Formula & Symmetry & Case & Method & Remark & Result \\
\hline
TiRuV$_{4}$W$_{2}$O$_{20}$ & Pm & - & PET-OMat-S (machine-learned potential) & - & maximum zone-centre phonon frequency ω$_{max}$ of the modelled cell 975.8 1/cm; ΔH$_{mix}$ relative to RuV$_{2}$WO$_{10}$ (Pmn21) and TiV$_{2}$WO$_{10}$ (Pmn21) -3.952 meV per atom \\
IrPt$_{3}$Si$_{4}$ & Pm & gallium substituting for silicon (site 1 of 4), 25% Ga & PBE & - & N(E) within ~0.4 eV of E$_{F}$ 0.199 states/eV per atom \\
Bi$_{2}$Sb$_{2}$Se$_{3}$Te$_{3}$ & P-1 & neutral tellurium-on-bismuth antisite, 30-atom cell & BLYP+D3(BJ) & - & theoretical highest occupied to lowest unoccupied eigenvalue gap 0.000 eV \\
In$_{2}$Ga$_{2}$S$_{3}$Se & P3m1 & neutral sulfur-on-selenium antisite, under +1.5% of biaxial strain in the (0001) plane, 32-atom cell, from the pure elements & PBE+D4 & doubtful: it includes the strain energy of another functional's geometry & defect formation enthalpy ΔH$_{f}$ -0.35 eV \\
CsAgF3 & I4/mcm & K substituting for Cs, 1 in 6 & PET-MAD-S 1.6 (machine-learned potential) & doubtful & substitutional energy 0.21 eV \\
Ge$_{3}$BrI$_{5}$ & P3m1 & - & r2SCAN+rVV10 & - & enthalpy of formation -0.61 eV per atom \\
Co2Ni2As3P & Pmm2 & - & LDA & - & cell volume per atom 12.8 Å³/atom \\
B2 LuAu(1 1 0) surface & - & 5.0 Å film & r²SCAN & - & N(E) within ~0.2 eV of E$_{F}$ 0.645 states/eV per atom \\